bare ruthenium(0001), reaction RuO4 → RuO3* + O* at a full inhibitor layer of ethanol (bound by EtOH → C2H5O* + ½ H2; 5.7 per nm²), cell footprint 1.57 nm², gas pressure set to 10 Pa
functional: transition-state theory on r²SCAN+rVV10
remark: not checked against measurements; a higher saddle may lie on the way; from a constrained structure, not a true saddle; the adsorbed precursor is ionized, so this holds only at about one per cell; the inhibitors move aside, over an unknown barrier; with estimated vibrations
log10(r_net / s⁻¹) per site at 150 °C, competing reactions neglected: 4.3
log10(r_net / s⁻¹) per site at 250 °C, competing reactions neglected: 4.3
log10(r_net / s⁻¹) per site at 350 °C, competing reactions neglected: 4.2

bare tungsten(110), reaction HfCp(NMe2)3 → C11H22HfN3* + H* (by C-H scission; HfCp(NMe2)3 = (cyclopentadienyl)tris(dimethylamido)hafnium) at a full inhibitor layer of trichloro(propyl)silane (bound by Si(nPr)Cl3 → SiC3H7* + 3 Cl*; 1.3 per nm²), less one molecule per cell,, cell footprint 1.48 nm², gas pressure set to 10 Pa
functional: transition-state theory on r²SCAN+rVV10
remark: not checked against measurements; an unconfirmed saddle; the inhibitors move aside, over an unknown barrier; with estimated vibrations
log10(r_net / s⁻¹) per site at 150 °C, competing reactions neglected: 4.1
log10(r_net / s⁻¹) per site at 250 °C, competing reactions neglected: 4.1
log10(r_net / s⁻¹) per site at 350 °C, competing reactions neglected: 4.0

bare Cu(111), reaction [C4H9N]H* + RuO4 → [C4H9N]ORuO2(OH)* at a full inhibitor layer of butylamine (bound by BuNH2 → C4H10N* + ½ H2; 6.1 per nm²), 1.48 nm² cell, gas at 10 Pa
functional: transition-state theory on rev-vdW-DF2//r²SCAN+rVV10
remark: not checked against measurements; an unconfirmed saddle; the adsorbed precursor is ionized, so this holds only at about one per cell; with estimated vibrations
log10(r_net / s⁻¹) per site at 150 °C, competing reactions neglected: -5.8
log10(r_net / s⁻¹) per site at 250 °C, competing reactions neglected: -4.7
log10(r_net / s⁻¹) per site at 350 °C, competing reactions neglected: -5.4

amorphous Si₃N₄ with 4.3×10¹⁴ cm⁻² NH₂ and 4.3×10¹⁴ cm⁻² NH, reaction Co(CO)3(NO) → Co(CO)2(NO)* + CO, cell footprint 1.16 nm², gas pressure set to 10 Pa
functional: transition-state theory on r²SCAN+rVV10
remark: this method missed its lab check on sticking probabilities; its edge-sharing tetrahedra may be unusually reactive; one patch of a glass that a learned potential made; the adsorbed and transition states count from slightly different forms of the surface; the slab has a lower form
log10(r_net / s⁻¹) per site at 150 °C, competing reactions neglected: -7.5
log10(r_net / s⁻¹) per site at 250 °C, competing reactions neglected: -6.1
log10(r_net / s⁻¹) per site at 350 °C, competing reactions neglected: -5.1
log10(r_net / s⁻¹) per site at 450 °C, competing reactions neglected: -4.4

methylated amorphous SiO₂ with 2.8 Si-CH₃/nm² and 1.4 OH/nm² (model of SiOCH), reaction [C5H9N2]* + RuO4 → [C5H9N2]O2RuO2* at a full inhibitor layer of 1,3-dimethylimidazol-2-ylidene (bound by IMe + H* → C5H9N2*; 0.7 per nm²), cell footprint 1.45 nm², gas pressure set to 10 Pa
functional: transition-state theory on optB88-vdW//r²SCAN+rVV10
remark: not checked against measurements; a product has no bond to the surface, and might desorb; an unconfirmed saddle; one patch of a glass that a learned potential made; the product can fall back, so it assumes a further step that takes 1 s; the slab may have a lower form; with estimated vibrations
log10(r_net / s⁻¹) per site at 150 °C, competing reactions neglected: -4.8
log10(r_net / s⁻¹) per site at 250 °C, competing reactions neglected: -6.3
log10(r_net / s⁻¹) per site at 350 °C, competing reactions neglected: -7.4

non-crystalline Al₂O₃ with 7.2 surface OH groups per square nanometer, reaction OH* + iPrOH → OiPr* + H2O (iPrOH = isopropanol), cell footprint 1.11 nm², gas pressure set to 10 Pa
functional: transition-state theory on rev-vdW-DF2//r²SCAN+rVV10
remark: this method missed its lab check on sticking probabilities; one patch of a glass that a learned potential made; the slab has a lower form
log10(r_net / s⁻¹) per site at 150 °C, competing reactions neglected: 1.0
log10(r_net / s⁻¹) per site at 250 °C, competing reactions neglected: 0.7
log10(r_net / s⁻¹) per site at 350 °C, competing reactions neglected: 0.5
log10(r_net / s⁻¹) per site at 450 °C, competing reactions neglected: 0.3

bare TiN(100), reaction [C4H7O]* + Hf(NMe2)4 → NMe2* + [C4H7O]Hf(NMe2)3* (Hf(NMe2)4 = tetrakis(dimethylamido)hafnium) at a full inhibitor layer of butanal (bound by butanal → C4H7O* + ½ H2; 5.6 per nm²), 1.78 nm² cell, gas at 10 Pa
functional: transition-state theory on r²SCAN+rVV10
remark: not checked against measurements; from a constrained structure, not a true saddle; the final products' energy is unknown; with estimated vibrations
log10(r_net / s⁻¹) per site at 150 °C, competing reactions neglected: -40.2
log10(r_net / s⁻¹) per site at 250 °C, competing reactions neglected: -34.0
log10(r_net / s⁻¹) per site at 350 °C, competing reactions neglected: -29.7

non-crystalline HfO₂ with 6.7 surface OH groups per square nanometer, reaction Hf(NEtMe)4 → HfC12H32N4(H)* (in which the surface's O-H bond parts, with what it took from the surface in brackets; Hf(NEtMe)4 = tetrakis(ethylmethylamido)hafnium) at a full inhibitor layer of butylphosphonic acid (bound by BuPO3H2 + OH* → PC4H10O3* + H2O; 3.3 per nm²), cell footprint 1.19 nm², gas pressure set to 10 Pa
functional: transition-state theory on rev-vdW-DF2//r²SCAN+rVV10
remark: not checked against measurements; an unconfirmed saddle; one patch of a glass that a learned potential made; the product can fall back, so it assumes a further step that takes 1 s; with estimated vibrations
log10(r_net / s⁻¹) per site at 150 °C, competing reactions neglected: -21.7
log10(r_net / s⁻¹) per site at 250 °C, competing reactions neglected: -21.4
log10(r_net / s⁻¹) per site at 350 °C, competing reactions neglected: -21.3

bare molybdenum(110), reaction HfI4 → HfI3* + I*, cell footprint 1.12 nm², gas pressure set to 10 Pa
functional: transition-state theory on rev-vdW-DF2//r²SCAN+rVV10
remark: this method missed its lab check on sticking probabilities; no saddle was found; the path is probably at a poor site; the product can fall back, so it assumes a further step that takes 1 s
log10(r_net / s⁻¹) per site at 150 °C, competing reactions neglected: -4.1
log10(r_net / s⁻¹) per site at 250 °C, competing reactions neglected: -3.4
log10(r_net / s⁻¹) per site at 350 °C, competing reactions neglected: -2.8
log10(r_net / s⁻¹) per site at 450 °C, competing reactions neglected: -2.4